Relaxed structures from a DFT study of an Al vacancy near the interface of pseudomorphic Al0.25Ga0.75N on GaN(0001)

They can include metastable forms and reference structures, such as a clean host or a free molecule. Learned potentials proposed many of the starting structures, and made any amorphous part.

A periodic cell (Al39Ga280N320, charge +1), relaxed in HSE06:
639
Lattice="12.7344 11.0283 0 -12.7344 11.0283 0 0 0 25.7721" pbc="T T T"
N 0.001 1.841 0.71
N -4.778 4.594 0.71
N -1.589 4.596 0.71
N 1.59 4.595 0.709
N 4.776 4.583 0.716
N -6.368 7.352 0.666
N -3.186 7.354 0.71
N -0.006 7.354 0.666
N 3.172 7.36 0.716
N -11.141 10.107 0.71
N -7.961 10.107 0.71
N -4.775 10.107 0.71
N -1.596 10.107 0.71
N 1.592 10.109 0.711
N 4.762 10.116 0.717
N 7.97 10.116 0.717
N 11.14 10.109 0.711
N -9.552 12.861 0.666
N -6.368 12.868 0.711
N -3.184 12.86 0.666
N -0.003 12.869 0.71
N 3.178 12.871 0.666
N 6.366 12.868 0.71
N 9.554 12.871 0.666
N -4.777 15.61 0.717
N -1.592 15.623 0.71
N 1.587 15.624 0.71
N 4.776 15.622 0.71
N -3.173 18.389 0.717
N 0.004 18.382 0.666
N 3.184 18.383 0.71
N 6.368 7.354 0.962
Ga -3.183 3.676 1.337
Ga -0.004 3.675 1.349
Ga 3.171 3.657 1.342
Ga -4.783 6.436 1.336
Ga -1.593 6.437 1.338
Ga 1.568 6.433 1.342
Ga -9.551 9.189 1.35
Ga -6.368 9.183 1.337
Ga -3.186 9.189 1.35
Ga -0.005 9.185 1.339
Ga -11.141 11.946 1.338
Ga -7.965 11.945 1.338
Ga -4.771 11.945 1.338
Ga -1.596 11.946 1.338
Ga 1.592 11.953 1.338
Ga 4.763 11.969 1.343
Ga 7.969 11.969 1.343
Ga 11.14 11.953 1.338
Ga -3.172 14.685 1.343
Ga 0.001 14.704 1.349
Ga 3.181 14.705 1.337
Ga 6.366 14.709 1.349
Ga -1.57 17.461 1.343
Ga 1.591 17.465 1.338
Ga 4.78 17.465 1.336
Ga 0.003 20.214 1.339
Ga 4.722 6.403 1.356
Ga 3.174 9.196 1.366
Ga 9.559 9.196 1.367
Ga 6.366 9.254 1.358
Ga -6.368 14.694 1.366
Ga -4.722 17.431 1.358
N -3.184 3.675 3.292
N -0.001 3.677 3.3
N 3.182 3.672 3.294
N -4.779 6.434 3.292
N -1.592 6.435 3.293
N 1.587 6.434 3.294
N 4.767 6.429 3.305
N -9.552 9.19 3.3
N -6.368 9.188 3.292
N -3.185 9.19 3.3
N -0.001 9.188 3.293
N 3.182 9.191 3.308
N 6.366 9.2 3.307
N 9.55 9.191 3.309
N -11.142 11.948 3.293
N -7.962 11.948 3.293
N -4.775 11.948 3.293
N -1.594 11.948 3.293
N 1.592 11.949 3.293
N 11.14 11.949 3.293
N 4.771 11.951 3.294
N 7.961 11.951 3.294
N -6.368 14.704 3.308
N -3.183 14.7 3.294
N -0.001 14.705 3.3
N 3.182 14.704 3.293
N 6.366 14.705 3.3
N -4.768 17.457 3.307
N -1.589 17.463 3.294
N 1.59 17.463 3.293
N 4.776 17.463 3.292
N -0.001 20.217 3.293
Ga 0 1.838 3.933
Ga -4.776 4.597 3.932
Ga -1.594 4.597 3.933
Ga 1.59 4.595 3.935
Ga 4.771 4.587 3.944
Ga -6.368 7.352 3.935
Ga -3.186 7.351 3.932
Ga -0.005 7.353 3.938
Ga 3.173 7.354 3.944
Ga 6.367 7.353 3.936
Ga -11.143 10.109 3.933
Ga -7.959 10.108 3.932
Ga -4.778 10.108 3.932
Ga -1.593 10.109 3.933
Ga 1.585 10.113 3.937
Ga 4.769 10.118 3.945
Ga 7.964 10.118 3.945
Ga 11.147 10.113 3.937
Ga -9.553 12.863 3.938
Ga -6.368 12.86 3.936
Ga -3.184 12.862 3.938
Ga -0.002 12.866 3.933
Ga 3.18 12.87 3.938
Ga 6.366 12.869 3.936
Ga 9.552 12.87 3.938
Ga -4.773 15.615 3.945
Ga -1.592 15.623 3.936
Ga 1.592 15.625 3.933
Ga 4.773 15.625 3.932
Ga -3.175 18.382 3.945
Ga 0.003 18.381 3.938
Ga 3.184 18.38 3.932
N -0.001 1.838 5.887
N -4.776 4.595 5.887
N -1.593 4.596 5.887
N 1.592 4.596 5.888
N 4.774 4.594 5.892
N -6.368 7.352 5.888
N -3.185 7.352 5.887
N -0.001 7.352 5.89
N 3.182 7.353 5.892
N 6.366 7.353 5.886
N -11.144 10.11 5.887
N -7.96 10.11 5.887
N -4.777 10.11 5.887
N -1.593 10.109 5.887
N 1.59 10.11 5.889
N 4.774 10.111 5.893
N 7.959 10.111 5.893
N 11.142 10.11 5.889
N -9.552 12.866 5.89
N -6.368 12.865 5.889
N -3.185 12.866 5.89
N -0.001 12.866 5.887
N 3.182 12.867 5.89
N 6.366 12.866 5.888
N 9.55 12.867 5.89
N -4.776 15.622 5.893
N -1.594 15.624 5.888
N 1.591 15.624 5.887
N 4.774 15.623 5.887
N -3.183 18.381 5.893
N -0.001 18.381 5.89
N 3.183 18.38 5.887
Ga -3.185 3.678 6.526
Ga -0.002 3.676 6.526
Ga 3.181 3.675 6.529
Ga -4.776 6.433 6.525
Ga -1.594 6.433 6.526
Ga 1.589 6.432 6.529
Ga 4.774 6.433 6.528
Ga -9.552 9.19 6.526
Ga -6.368 9.19 6.525
Ga -3.185 9.19 6.526
Ga -0.002 9.191 6.527
Ga 3.18 9.192 6.531
Ga 6.366 9.191 6.529
Ga 9.552 9.192 6.531
Ga -11.144 11.947 6.526
Ga -7.96 11.946 6.527
Ga -4.776 11.946 6.527
Ga -1.592 11.946 6.526
Ga 1.59 11.948 6.527
Ga 11.142 11.948 6.527
Ga 4.774 11.95 6.529
Ga 7.958 11.95 6.529
Ga -6.368 14.702 6.531
Ga -3.183 14.703 6.529
Ga 0 14.704 6.526
Ga 3.182 14.706 6.526
Ga 6.366 14.706 6.526
Ga -4.776 17.461 6.529
Ga -1.591 17.461 6.53
Ga 1.592 17.461 6.526
Ga 4.774 17.462 6.525
Ga 0 20.219 6.527
N -3.185 3.677 8.48
N -0.001 3.676 8.482
N 3.182 3.676 8.481
N -4.776 6.433 8.479
N -1.593 6.433 8.48
N 1.591 6.433 8.481
N 4.774 6.434 8.48
N -9.552 9.19 8.482
N -6.368 9.191 8.479
N -3.185 9.19 8.482
N -0.001 9.191 8.481
N 3.182 9.191 8.484
N 6.366 9.19 8.48
N 9.55 9.191 8.485
N -11.144 11.947 8.48
N -7.96 11.947 8.48
N -4.777 11.947 8.481
N -1.593 11.947 8.48
N 1.59 11.947 8.48
N 4.775 11.948 8.482
N 7.958 11.948 8.482
N 11.142 11.947 8.48
N -6.368 14.704 8.484
N -3.185 14.705 8.482
N -0.001 14.705 8.482
N 3.182 14.705 8.48
N 6.366 14.704 8.482
N -4.777 17.462 8.48
N -1.593 17.461 8.482
N 1.591 17.461 8.48
N 4.774 17.461 8.479
N -0.001 20.219 8.481
Ga -0.001 1.837 9.118
Ga -4.775 4.596 9.118
Ga -1.594 4.596 9.118
Ga 1.591 4.596 9.119
Ga 4.773 4.596 9.119
Ga -6.368 7.352 9.115
Ga -3.185 7.351 9.118
Ga -0.002 7.352 9.116
Ga 3.182 7.351 9.119
Ga 6.366 7.352 9.117
Ga -11.144 10.11 9.118
Ga -7.959 10.109 9.118
Ga -4.778 10.109 9.118
Ga -1.592 10.11 9.118
Ga 1.589 10.111 9.119
Ga 4.775 10.111 9.119
Ga 7.957 10.111 9.12
Ga 11.143 10.111 9.119
Ga -9.552 12.866 9.116
Ga -6.368 12.864 9.119
Ga -3.185 12.866 9.116
Ga -0.001 12.865 9.118
Ga 3.182 12.867 9.116
Ga 6.366 12.866 9.119
Ga 9.55 12.867 9.116
Ga -4.775 15.624 9.119
Ga -1.593 15.624 9.119
Ga 1.592 15.624 9.118
Ga 4.773 15.625 9.118
Ga -3.184 18.379 9.12
Ga 0 18.381 9.116
Ga 3.183 18.379 9.118
N -0.001 1.836 11.074
N -4.774 4.597 11.074
N -1.595 4.596 11.074
N 1.593 4.596 11.075
N 4.772 4.597 11.075
N -3.185 7.35 11.074
N 3.183 7.349 11.075
N -6.368 7.352 11.068
N -0.001 7.352 11.069
N 6.366 7.352 11.07
N -11.146 10.111 11.074
N -7.958 10.11 11.074
N -4.779 10.111 11.074
N -1.591 10.111 11.074
N 1.588 10.111 11.075
N 4.777 10.111 11.075
N 7.955 10.111 11.075
N 11.144 10.111 11.075
N -9.552 12.866 11.069
N -6.368 12.864 11.075
N -3.185 12.866 11.069
N -0.001 12.864 11.074
N 3.182 12.867 11.069
N 6.366 12.864 11.075
N 9.55 12.866 11.069
N -4.774 15.625 11.075
N -1.595 15.625 11.075
N 1.593 15.625 11.074
N 4.772 15.625 11.074
N -3.185 18.378 11.075
N -0.001 18.381 11.069
N 3.182 18.378 11.074
Ga -3.185 3.675 11.712
Ga -0.002 3.676 11.7
Ga 3.182 3.674 11.712
Ga -4.779 6.435 11.712
Ga -1.592 6.434 11.712
Ga 1.588 6.434 11.712
Ga 4.776 6.434 11.713
Ga -9.552 9.19 11.7
Ga -6.368 9.188 11.712
Ga -3.185 9.19 11.7
Ga -0.002 9.188 11.711
Ga 3.182 9.191 11.701
Ga 6.366 9.188 11.713
Ga 9.55 9.191 11.701
Ga -11.142 11.948 11.712
Ga -7.962 11.948 11.711
Ga -4.774 11.948 11.711
Ga -1.595 11.948 11.712
Ga 1.592 11.949 11.712
Ga 4.772 11.949 11.712
Ga 7.96 11.949 11.712
Ga 11.14 11.949 11.712
Ga -6.368 14.704 11.701
Ga -3.185 14.702 11.712
Ga -0.001 14.704 11.7
Ga 3.183 14.703 11.712
Ga 6.366 14.705 11.7
Ga -4.778 17.463 11.713
Ga -1.59 17.463 11.712
Ga 1.589 17.463 11.712
Ga 4.776 17.463 11.712
Ga -0.001 20.216 11.712
N -0.002 3.676 13.648
N -9.552 9.19 13.648
N -3.185 9.19 13.648
N 3.182 9.19 13.649
N 9.55 9.191 13.649
N -6.368 14.704 13.649
N -0.001 14.704 13.648
N 6.366 14.705 13.648
N -3.185 3.642 13.672
N 3.182 3.641 13.672
N -4.807 6.451 13.672
N -1.563 6.451 13.672
N 1.56 6.451 13.672
N 4.804 6.451 13.674
N -6.368 9.155 13.672
N -0.002 9.156 13.672
N 6.366 9.156 13.674
N -11.114 11.965 13.672
N -7.99 11.964 13.672
N -4.746 11.964 13.672
N -1.623 11.965 13.672
N 1.62 11.965 13.672
N 4.744 11.965 13.672
N 7.988 11.965 13.673
N 11.112 11.965 13.672
N -3.185 14.669 13.672
N 3.182 14.67 13.672
N -4.807 17.479 13.674
N -1.563 17.479 13.672
N 1.561 17.479 13.672
N 4.804 17.479 13.672
N -0.001 20.184 13.672
Ga -0.001 1.84 14.287
Ga -4.778 4.595 14.287
Ga -1.592 4.595 14.287
Ga 1.588 4.594 14.286
Ga 4.775 4.594 14.286
Al -6.368 7.352 14.274
Ga -3.185 7.354 14.287
Al -0.002 7.352 14.273
Ga 3.182 7.354 14.286
Al 6.366 7.352 14.274
Ga -11.142 10.108 14.287
Ga -7.962 10.108 14.287
Ga -4.775 10.108 14.287
Ga -1.595 10.108 14.287
Ga 1.591 10.109 14.285
Ga 4.772 10.109 14.286
Ga 7.959 10.11 14.286
Ga 11.141 10.109 14.286
Al -9.552 12.865 14.273
Ga -6.368 12.866 14.286
Al -3.185 12.865 14.273
Ga -0.002 12.868 14.287
Al 3.182 12.867 14.273
Ga 6.366 12.87 14.286
Al 9.55 12.867 14.273
Ga -4.778 15.622 14.286
Ga -1.591 15.622 14.286
Ga 1.589 15.623 14.287
Ga 4.776 15.623 14.288
Ga -3.184 18.382 14.286
Al 0 18.381 14.273
Ga 3.183 18.382 14.287
N -0.001 1.873 16.244
N -4.807 4.578 16.245
N -1.563 4.578 16.245
N 1.559 4.577 16.243
N 4.803 4.578 16.245
N -6.369 7.352 16.17
N -3.185 7.387 16.244
N -0.003 7.353 16.168
N 3.182 7.387 16.245
N 6.366 7.352 16.172
N -11.113 10.091 16.244
N -7.99 10.091 16.244
N -4.747 10.091 16.244
N -1.624 10.092 16.244
N 1.619 10.093 16.242
N 4.744 10.093 16.245
N 7.988 10.093 16.245
N 11.113 10.093 16.243
N -9.552 12.865 16.169
N -6.368 12.899 16.242
N -3.185 12.865 16.169
N -0.002 12.901 16.244
N 3.181 12.867 16.169
N 6.366 12.903 16.243
N 9.551 12.867 16.169
N -4.806 15.606 16.245
N -1.562 15.605 16.243
N 1.56 15.606 16.245
N 4.804 15.606 16.245
N -3.184 18.415 16.245
N 0 18.381 16.169
N 3.183 18.415 16.245
Ga -3.185 3.669 16.846
Al -0.002 3.676 16.841
Ga 3.18 3.665 16.841
Ga -4.784 6.438 16.846
Ga -1.587 6.437 16.845
Ga 1.58 6.436 16.841
Ga 4.78 6.437 16.842
Al -9.552 9.19 16.842
Ga -6.368 9.181 16.846
Al -3.185 9.19 16.842
Ga -0.003 9.182 16.844
Al 3.179 9.192 16.835
Ga 6.366 9.184 16.842
Al 9.552 9.192 16.835
Ga -7.967 11.95 16.845
Ga -4.77 11.95 16.845
Ga -11.137 11.95 16.845
Ga -1.6 11.95 16.845
Ga 1.597 11.952 16.844
Ga 4.766 11.955 16.841
Ga 7.965 11.955 16.842
Ga 11.135 11.952 16.844
Al -6.368 14.701 16.835
Ga -3.182 14.694 16.841
Al 0 14.704 16.841
Ga 3.182 14.698 16.846
Al 6.366 14.706 16.842
Ga -4.783 17.465 16.842
Ga -1.583 17.464 16.841
Ga 1.585 17.466 16.845
Ga 4.782 17.466 16.846
Ga 0 20.211 16.844
N -0.002 3.676 18.735
N -9.552 9.19 18.735
N -3.185 9.19 18.735
N 3.178 9.193 18.728
N 9.554 9.193 18.729
N -6.368 14.699 18.728
N -0.001 14.705 18.735
N 6.366 14.705 18.736
N -3.185 3.64 18.804
N 3.179 3.636 18.8
N -4.81 6.452 18.805
N -1.562 6.452 18.804
N 1.554 6.45 18.8
N 4.805 6.451 18.808
N -6.369 9.152 18.804
N -0.002 9.153 18.803
N 6.366 9.154 18.808
N -11.112 11.965 18.804
N -7.993 11.964 18.804
N -4.744 11.964 18.804
N -1.625 11.965 18.804
N 1.622 11.967 18.804
N 4.741 11.971 18.801
N 7.991 11.971 18.801
N 11.11 11.967 18.804
N -3.182 14.664 18.801
N 3.182 14.669 18.804
N -4.808 17.48 18.808
N -1.557 17.479 18.801
N 1.559 17.48 18.804
N 4.807 17.48 18.805
N -0.001 20.181 18.804
Ga 0 1.846 19.405
Ga -4.783 4.592 19.406
Ga -1.587 4.592 19.406
Ga 1.582 4.59 19.403
Ga 4.779 4.58 19.389
Al -6.369 7.352 19.406
Ga -3.186 7.36 19.406
Al -0.005 7.353 19.403
Ga 3.172 7.364 19.389
Al 6.366 7.352 19.39
Ga -11.135 10.104 19.405
Ga -7.967 10.103 19.406
Ga -4.77 10.103 19.406
Ga -1.602 10.104 19.405
Ga 1.592 10.108 19.403
Ga 4.759 10.113 19.389
Ga 7.972 10.113 19.39
Ga 11.139 10.108 19.403
Al -9.553 12.862 19.403
Ga -6.368 12.868 19.403
Al -3.184 12.862 19.403
Ga -0.002 12.875 19.405
Al 3.18 12.87 19.403
Ga 6.366 12.877 19.404
Al 9.552 12.87 19.403
Ga -4.782 15.609 19.389
Ga -1.585 15.619 19.403
Ga 1.584 15.621 19.406
Ga 4.781 15.621 19.406
Ga -3.175 18.392 19.39
Al 0.002 18.381 19.403
Ga 3.184 18.388 19.406
N 4.808 4.565 21.35
N -6.369 7.351 21.297
N -0.004 7.353 21.294
N 3.174 7.397 21.35
N 6.365 7.352 21.31
N -9.552 12.863 21.294
N -3.185 12.863 21.295
N 3.179 12.869 21.295
N 9.552 12.869 21.295
N 0.001 18.382 21.295
N 0.001 1.876 21.366
N -4.809 4.576 21.366
N -1.559 4.577 21.365
N 1.56 4.577 21.366
N -3.186 7.389 21.366
N -11.11 10.089 21.365
N -7.992 10.089 21.366
N -4.745 10.089 21.366
N -1.627 10.089 21.365
N 1.619 10.093 21.366
N 4.732 10.095 21.351
N 7.999 10.095 21.351
N 11.112 10.093 21.366
N -6.368 12.899 21.366
N -0.003 12.905 21.366
N 6.366 12.902 21.366
N -4.811 15.594 21.351
N -1.563 15.606 21.366
N 1.557 15.606 21.365
N 4.806 15.604 21.366
N -3.177 18.424 21.351
N 3.183 18.417 21.365
Ga 4.769 6.431 21.901
Ga 6.365 9.194 21.903
Ga -4.774 17.459 21.902
Ga -3.184 3.671 21.967
Al -0.002 3.676 21.968
Ga 3.179 3.661 21.96
Ga -4.785 6.437 21.968
Ga -1.589 6.438 21.967
Ga 1.576 6.438 21.96
Al -9.551 9.188 21.969
Ga -6.369 9.179 21.968
Al -3.186 9.188 21.969
Ga -0.005 9.182 21.966
Al 3.176 9.194 21.959
Al 9.555 9.194 21.959
Ga -11.137 11.949 21.966
Ga -7.968 11.946 21.966
Ga -4.769 11.946 21.966
Ga -1.6 11.949 21.966
Ga 1.595 11.955 21.966
Ga 4.762 11.958 21.961
Ga 7.969 11.958 21.961
Ga 11.137 11.955 21.966
Al -6.368 14.697 21.959
Ga -3.182 14.689 21.96
Al -0.001 14.705 21.968
Ga 3.181 14.7 21.967
Al 6.366 14.707 21.969
Ga -1.579 17.466 21.96
Ga 1.586 17.466 21.967
Ga 4.782 17.466 21.968
Ga 0.003 20.21 21.965
N 4.542 6.299 23.828
N 6.365 9.459 23.831
N -4.545 17.326 23.831
N -3.182 3.645 23.925
N 3.169 3.615 23.923
N -0.002 3.676 23.863
N -4.813 6.453 23.926
N -1.566 6.454 23.924
N 1.532 6.451 23.922
N -6.368 9.149 23.926
N -9.551 9.189 23.864
N -3.186 9.188 23.864
N -0.005 9.15 23.925
N 3.173 9.197 23.862
N 9.559 9.196 23.863
N -11.113 11.961 23.925
N -7.996 11.961 23.926
N -4.741 11.961 23.926
N -1.623 11.96 23.925
N 1.622 11.972 23.925
N 4.728 11.992 23.923
N 8.002 11.991 23.923
N 11.11 11.971 23.925
N -3.17 14.643 23.923
N -6.368 14.693 23.862
N 0 14.705 23.863
N 3.179 14.673 23.925
N 6.366 14.707 23.864
N -1.535 17.479 23.923
N 1.564 17.482 23.925
N 4.81 17.481 23.926
N 0.002 20.179 23.925
Ga 0.002 1.845 24.529
Ga -4.781 4.596 24.529
Ga -1.588 4.597 24.529
Ga 1.58 4.589 24.528
Al -6.368 7.351 24.538
Ga -3.19 7.356 24.529
Al -0.02 7.355 24.539
Ga -11.135 10.103 24.529
Ga -7.964 10.1 24.529
Ga -4.773 10.1 24.529
Ga -1.602 10.103 24.529
Ga 1.576 10.118 24.529
Ga 11.156 10.118 24.53
Al -9.558 12.848 24.538
Ga -6.368 12.848 24.53
Al -3.178 12.847 24.539
Ga -0.005 12.873 24.529
Al 3.17 12.884 24.539
Ga 6.366 12.881 24.529
Al 9.561 12.883 24.539
Ga -1.583 15.617 24.528
Ga 1.586 15.625 24.529
Ga 4.778 15.624 24.529
Al 0.018 18.383 24.539
Ga 3.188 18.385 24.529
Ga 4.774 4.517 24.552
Ga 3.115 7.391 24.552
Ga 8.024 10.15 24.554
Ga 4.707 10.151 24.553
Ga -4.775 15.544 24.553
Ga -3.118 18.419 24.553
